[PBEsol] InGa2Zn (space group R-3m): minimum optical phonon frequency ω_min at the Γ point (imaginary modes negative) = 55.24 cm⁻¹
[r2SCAN+rVV10] Ta-Cu compound TaCu (space group Cmcm), lattice fixed to that of TaIr: electronic density of states near the Fermi level (within about 0.2 eV) = 1.083 states/eV per atom, average Fermi velocity = 2.573 10⁵ m/s